| crystal | space group | system | method | total energy per 12-atom cell referenced to the spin configuration whose moments reach 0.12 μB and add up to 0.24 μB [eV] |
|---|---|---|---|---|
| trigonal Ta₂N (tantalum nitride) | P3̄m1, No. 164 | freestanding 0.65-nm-diameter nanowire oriented along the [0001] direction, wire stoichiometry Ta₈N₄, 12-atom 1D unit cell, alternative spin state, summed moment 0.72 μB/cell, max. local moment 0.18 μB | RPBE on rescaled r²SCAN geometries | 0.031 |